According to hybrid DFT (HSE06), Pt2TlSe3 [P-3m1] has a computed electronic band gap of 0.99 eV.
According to r2SCAN+rVV10, Ba3GdTiS6 [R-3c] has a computed electronic band gap of 0.61 eV.